Calculations on CsH2PO4 (P2_1, #4) with r2SCAN yield a magnetic moment of 0.00 μB/atom.